Simulation summary

With a collision-limit estimate on ωB97M(2)//PBE0-D3(BJ), we obtain for the gas-phase reaction MnCp(CO)2(NCMe) → MnCp(CO)(NCMe) + CO (NCMe: acetonitrile) (remark: not checked against measurements; far from the other functionals) an upper-bound log10 k(p→∞) at 200 °C, with k in s⁻¹ of -9.7, an upper-bound log10 k(p→∞) at 300 °C, with k in s⁻¹ of -4.6 and an upper-bound log10 k(p→∞) at 400 °C, with k in s⁻¹ of -1.1. Calculations on the product complex of the gas-phase reaction CoCp2 + Si(OH)4 → Co(OSi(OH)3)Cp + CpH (doublet; second reactant: a molecular model of a silanol, in a model with no Si-H; surface modeled: silica) with ωB97M-V//ωB97X-D3(BJ) (remark: not checked against measurements) yield a ΔH(298 K) relative to separated reactants of 25.1 kJ mol⁻¹. With r2SCAN meta-GGA, we obtain for S substituting for Sc at the coincidence interface of Al3Sc(111) with Si-terminated 3C-SiC(111) (one solute atom per 1.16 nm², matched at 4:13 surface cells, rotated by 13.9°, SiC strained by 4.1% and 4.1%) (remark: not checked against measurements; an idealized interface, with no sites tried inside the SiC; the conductor would break within itself first; includes a transfer of charge that parted faces wouldn't have) a surface segregation energy from a substitutional site in bulk Al3Sc to the SiC fracture surface (negative if favorable) of -2.27 eV. Calculations on the reaction MoF6 → MoF5* + F* on O-precovered W(110) (θ = 0.5 ML, threefold hollows, 2×1 structure) (1.13 nm² supercell) with rev-vdW-DF2//r2SCAN+rVV10 (remark: r2SCAN+rVV10 missed its lab check on barriers) yield a transition-state level, with the zero of energy at the separated reactants of -1.12 eV. With LAK on r2SCAN geometries, we obtain for an O atom (neighbours Ga at 1.86 Å (which has 5 O), In at 2.16 Å (6 O), In at 2.22 Å (5 O); 2.62 Å from the defect) at interstitial H (charge -1; as H on metal; nearest metals Zn at 1.6 Å, In at 2.1 Å, Ga at 2.3 Å, Ga at 2.9 Å and Ga at 3.0 Å) in a-InGaZnO4 (cooling rate 270 K/ps) (remark: such values missed their lab check; a learned potential made the glass; usually not the lowest form at this charge) a ¹⁷O C_Q of 4.76 MHz and a quadrupolar asymmetry parameter η_Q of 0.65. Calculations on ZrO2 in the antipolar Pbca structure, dual-substituted on the cation sublattice with 6.25% Gd and 6.25% Ta (fully relaxed, single Zr28Gd2Ta2O64 SQS) with r2SCAN+rVV10 yield a cell volume normalized per cation site of 33.86 Å3. Calculations on pseudomorphic Os on Fe(100) (2 monolayers) with r2SCAN+rVV10 yield a WF of 5.30 eV, a shortest bond from the contact layer to a substrate Fe atom of 2.63 Å, a Bader atomic charge averaged over the first layer of -0.26 e, an absolute Hirshfeld spin moment per atom of the top layer of 0.71 Bohr magnetons and a first moment of the top layer's d-projected DOS relative to E_F of -1.54 eV. Calculations on Rh_3 adsorbed on F-covered α-cristobalite SiO2(101) (4.9 F/nm²) (most stable structure that is 3D or stands on the surface) with r2SCAN+rVV10 yield a minimum Rh-Rh interatomic distance in the cluster of 2.33 Å, a d_min(F_surf) of 2.44 Å, an overall charge state of the cluster from Bader charge analysis of 0.08 e, a sum of the Hirshfeld spin moments of the cluster atoms of 3.0 Bohr magnetons and a cluster–support adhesion energy, E_adh (gas-phase cluster fixed in the adsorbed geometry as reference, positive for binding) of 0.89 eV. With r2SCAN meta-GGA, we obtain for Mo self-diffusion along the Σ17 (530)[001] symmetric tilt grain boundary in bcc Mo (remark: this method missed its lab check) an E_a along [001], with any defect formation energy included of 2.27 eV and an E_a along [3-50], with any defect formation energy included of 2.54 eV. Calculations on the reaction Co(tmeda)Cl2* + H* → Co(tmeda)Cl* + HCl* on Al/Co-terminated CoAl(110) (tmeda: tetramethylethylenediamine) with harmonic transition-state theory on RPBE//rev-vdW-DF2 (remark: only an estimate, as no saddle converged) yield a log10 of the backward rate constant in site⁻¹ s⁻¹ at 300 °C and unit coverages of 7.1. Calculations on nitrogen-doped t-Hf0.5Zr0.5O2 (P42/nmc), anion-site dopant fraction 6.25%, compensating oxygen-vacancy fraction 3.12% of O sites (fully relaxed, single Hf16Zr16O58N4 SQS) with r2SCAN+rVV10 yield a cell volume normalized per cation site of 33.18 Å3. Calculations on F on O's site next to N on O's site in HfO2 in Pca21 (in its lowest form at each charge) with r2SCAN meta-GGA (remark: not checked against measurements) yield a relaxation volume (charge state +1, electron reservoir at the VBM) of 2.4 Å3 and an Ω_rel for q = +1 with E_F at the conduction-band minimum of 4.2 Å3.